## H at the coincidence interface of Ir(111) with O-terminated α-quartz SiO2(0001), one solute atom per 0.83 nm², matched at 13:4 surface cells, rotated by 13.9°, SiO2 strained by -0.4% and -0.4%
DFT (PBEsol) results
remark: the same calculation in r2SCAN missed its lab check; an idealized interface, with no sites tried inside the SiO2; the partner has distorted; the fracture surfaces are metastable; the bare oxygen-rich face may have a lower form
ΔW_sep per solute atom (Rice-Wang), solute on the Ir fracture surface, negative for embrittlement: 0.72 eV

## the gas-phase dissociation Al(iPr)3⁻ → Al(iPr)2⁻ + iPr
ωB97M-V//ωB97X-D3(BJ) results
remark: not checked against measurements
ΔE_diss(0 K): 2.10 eV

## ethanethiol adsorbed on clean Ir(111), coverage 0.98 per nm², intact
vdW-DF2 results
shortest bond length between an S atom of the adsorbate and an Ir atom of the surface: 2.43 angstrom

## interstitial H in amorphous In-Ga-Zn oxide (In:Ga:Zn = 2:3:1), 174-atom sample no. 1
DD-PBE0 + transition-state theory with r2SCAN prefactors results
remark: a learned potential made the glass; the activation energy is too high, to judge by measurements
Ea from an Arrhenius fit of the defect diffusivity over 100–400 °C, charge state +1: 1.29 eV
base-10 logarithm of the diffusivity prefactor D0 in cm²/s in the +1 charge state, 100–400 °C: -0.8

## elementary step CH₃CCH₂* + * → CH₂CCH₂* + H* on tetragonal WSi₂(112) with Si termination
harmonic transition-state theory on r2SCAN+rVV10//rev-vdW-DF2 results
remark: the same calculation in rev-vdW-DF2 missed its lab check on barriers
log10 of the rate constant of the forward reaction in s⁻¹ at 200 °C: 0.2
log10 of the rate constant of the forward reaction in s⁻¹ at 300 °C: 2.1
log10 of the rate constant of the forward reaction in s⁻¹ at 400 °C: 3.4
log10 kb (s⁻¹ per site, unit coverages) at 300 °C: 2.0

## amorphous In-Zn-O with In:Zn = 1:1, In atom (neighbours O at 2.12, 2.12, 2.16, 2.17 and 2.19 Å; nearest metal Zn at 2.99 Å; 4.8 Å from the defect) at an O vacancy (charge +1; the missing O was bonded to 3 In and 1 Zn; nearest metals Zn at 1.8 Å, In at 2.1 Å, In at 2.1 Å, In at 2.9 Å and In at 3.1 Å)
HSE06 on r2SCAN geometries results
remark: a learned potential made the glass; it may ionize in a larger cell; this form is never the stable one in HSE06
s-projected atomic spin population (PAW sphere): 0.002 electrons
atomic p spin population (PAW sphere): 0.001 electrons
on-site d spin population (PAW sphere): 0.000 electrons

## hydroxylated (0001) surface of α-Al₂O₃ with a bridging OH density of 15.3 nm⁻², Al atom (bonded to 3 C, and to O of the surface) of intact adsorbed AlEt3, coverage 0.73 per nm²
PBEsol ΔSCF on r2SCAN+rVV10 geometries results
remark: not checked against measurements
Al 2p3/2 binding energy shift with respect to Al bound to 3 C in gas-phase triethylaluminum: -2.31 eV

## (110)-oriented Mo₅Si₃ surface in I4/mcm, outer planes as cut: Mo2Si2/Mo2/Si/Mo2 at depths of 0.0/1.4/2.3/2.4 Å, axes: 9.7 × 9.7 × 4.9 Å
rev-vdW-DF2 results
remark: not checked against measurements
electron work function: 4.79 eV

## surface-bound SiF₂ on silicon-terminated C54-TiSi₂(111)
detailed balance with unit sticking on rev-vdW-DF2 results
remark: this method missed its lab check on binding energies
log10 k_des (s⁻¹) at 200 °C: -0.3
log10 k_des (s⁻¹) at 300 °C: 2.6
log10 k_des (s⁻¹) at 400 °C: 4.6

## RhTaGe in Pnma, r2SCAN structure, axes b < a < c
r2SCAN with spin–orbit coupling results
specific Sharvin conductance, (111) plane: 0.115 ×10¹⁵ S/m²

## clean W(110) surface, O atom (bonded to 3 W of the surface) of reacted CO2 (split into CO (on W) and O (on W)), coverage 0.88 per nm²
r2SCAN ΔSCF on r2SCAN+rVV10 geometries results
remark: not checked against measurements; other products may be lower
BE(O 1s) + Φ(adsorbate-free surface) − BE(O 1s, O bonded to C in CO₂ gas): -5.95 eV
initial-state component of the O 1s binding energy shift with respect to O bound to C in gaseous CO₂, vacuum-referenced by adding the adsorbate-free surface's work function: -0.64 eV
final-state term of ΔBE(O 1s) vs. O bonded to C in gas-phase CO₂, after adding the work function Φ of the adsorbate-free surface: -5.31 eV

## beta-Si₃N₄ (101̄0) surface, 4.5 NH₂/nm² + 4.5 NH/nm², reaction NH2* + H2S → SH* + NH3 (surface group's replacement), 1.32 nm² cell
RPBE//r2SCAN+rVV10 results
remark: not checked against measurements
binding energy before reaction (negative if bound): 0.01 eV
ΔE_rxn from the separated reactants to the separated products: 0.22 eV
E_rxn at the most stable site found (separated products vs. separated reactants): 0.08 eV
energy change from separated reactants to products still adsorbed on the surface: 0.19 eV
desorption energy of the gaseous product: 0.03 eV

## zinc-blende GaAs, Na incorporated on the Ga sublattice (NaGa), charge -2, atom: Ga with 4 As at 2.39 to 2.48 Å, 4.0 Å from the defect
PBEsol ΔSCF on r2SCAN geometries results
remark: such values missed their lab check, which had only other elements; one k-point can split like atoms by about 0.3 eV
Ga 2p core-level binding energy shift from the defect-free crystal: -0.51 eV

## reaction HI* + O* → OH* + I* on Ni/Si-terminated NiSi(010) (axes b < a < c)
RPBE//rev-vdW-DF2 results
remark: a lower minimum lies just before the saddle
reaction barrier referenced to the separately adsorbed reactants: 0.13 eV

## Si(100)(2×1) with 0.5 ML NH₂ and 0.5 ML H paired on each dimer, with NH₂ confined to one side of the row, surface N atom (bonded to 2 H and Si, and to B of the adsorbate; donating an H bond to N; 0.1 Å above the adsorbate-free surface's top heavy atom) beside intact adsorbed BCl3, coverage 0.85 per nm²
r2SCAN ΔSCF on r2SCAN+rVV10 geometries results
remark: its lab check passed, but had no case like this
nitrogen 1s ionisation energy referred to the adsorbate-free surface's vacuum level after calibration against a single measured line: 404.43 eV

## 2×1-reconstructed Si₀.₅Ge₀.₅(100) surface, one Cl per dimer atom, etch step (*Ge)(*GeCl)(*Si)SiCl + HCl(g) → (*GeCl)(*Si)SiCl2 + *GeH (HCl breaking the Si-Ge back bond), 1.22 nm² cell
ωB97M-V//r2SCAN+rVV10 results
remark: r2SCAN+rVV10 missed its lab check on barriers; one random arrangement of the alloy
activation energy from the adsorbed state: 1.80 eV
transition state energy with respect to the separated reactants: 1.64 eV
Ea,rev: 1.50 eV
effective activation energy Ea,eff (largest uphill climb from any state to a later one): 1.80 eV

## amorphous SiO₂ surface bearing 4.1 OH groups per nm², reaction O-H* + Ru(acac)3 → O-Ru(acac)2* + Hacac (Ru(acac)3 = tris(acetylacetonato)ruthenium) at a full inhibitor layer of acetic acid (bound by AcOH + OH* → C2H3O2* + H2O; 3.4 per nm²), less one molecule per cell,, 1.45 nm² cell, gas at 10 Pa
transition-state theory on rev-vdW-DF2//r2SCAN+rVV10 results
remark: not checked against measurements; crowded by its periodic images; from a constrained structure, not a true saddle; one patch of a glass that a learned potential made; the slab has a lower form; the top may be a constrained point on the way into the layer; with estimated vibrations
log10(net TOF / s⁻¹) at 150 °C, without competing reactions: -15.4
log10(net TOF / s⁻¹) at 250 °C, without competing reactions: -13.4
log10(net TOF / s⁻¹) at 350 °C, without competing reactions: -12.0

## H₂ on Ru(0001) at an initial Cp coverage of 1.3 nm⁻², 1.59 nm² cell
optB88-vdW//rev-vdW-DF2 results
remark: the same calculation in rev-vdW-DF2 missed its lab check on clean surfaces
ΔE_ads (negative for stable adsorption): -0.40 eV

## pristine RuAl (110) facet, surface Al atom (bonded to 6 Ru and 4 Al, and to Al of the adsorbate; 0.1 Å below the adsorbate-free surface's top heavy atom) beside intact adsorbed AlMe2Cl, coverage 1.00 per nm²
r2SCAN on r2SCAN+rVV10 geometries results
remark: at best metastable, as a reacted form is lower
Al Bader charge (ground state): 1.77 e
QTAIM charge of Al in the presence of the core hole, including the hole's charge: 0.16 e

## In–As bond-breaking reaction of the InAs model cluster In(OH)₂(H₂O)-AsH₂ with AcOH in water, 3 further explicit waters, etchant at 1 mol/L, a path on which the metal first binds the new group
PBE0-D3(BJ)/SMD//B3LYP-D4 results
remark: this method missed its lab check; the metal has fewer neighbors than in many solids, so may react far more easily than its film; the metal may hold too few waters; ωB97M-V's barriers on metals are below measured ones
Gibbs free energy of activation ΔG‡ at 25 °C for the greatest climb from the reactants or any previously reached minimum (whether or not on the path): 86.9 kJ/mol
lg(k/s⁻¹) per bond from Eyring theory at 25 °C and c(etchant) = 1 mol/L: -2.4

## free pair of neutral lithium and iodine atoms, lowest electronic state found, spin-unrestricted
scalar-relativistic Hartree-Fock results
remark: unlike r2SCAN's
number of excess majority-spin electrons at a distance of 0.15 Å: 2

## monoclinic HfO₂ in P2₁/c, Ru interstitial (Ruᵢ), net spin 1 μB at charge +3 and 2 μB at charge +2
HISS results
remark: the spin is unsure
configuration coordinate displacement ΔQ for the +3/+2 transition: 4.06 amu^½ Å
largest single-atom relaxation between charge states +3 and +2: 0.48 angstrom

## amorphous In-Ga-O with In:Ga = 3:1, O atom (bonded to 3 In; 2.73 Å from the defect) at an O vacancy holding two H (charge 0; as two H on metals; the missing O was bonded to 3 In; nearest metals In at 1.9 Å, In at 2.1 Å, In at 2.1 Å, In at 3.7 Å and In at 3.7 Å)
r2SCAN meta-GGA results
remark: not checked against measurements; a learned potential made the glass; with the core hole its sign may differ
initial-state O 1s core-level shift (CLS) from the mean O binding energy in the defect-free film: -0.33 eV
O 1s binding energy shift without final-state effects, relative to the same atom in the absence of the defect: -0.27 eV

## amorphous In-Zn-O with In:Zn = 1:5, O atom (bonded to 1 In and 3 Zn; 2.96 Å from the defect) (the lower in coupling of 2 such) at an O vacancy holding one H (charge +1; as H on metal; the missing O was bonded to 4 Zn; nearest metals Zn at 1.9 Å, Zn at 2.0 Å, Zn at 2.0 Å, Zn at 2.8 Å and Zn at 3.1 Å)
HSE06 on r2SCAN geometries results
remark: such values missed their lab check; a learned potential made the glass
¹⁷O quadrupolar coupling constant C_Q: -1.56 MHz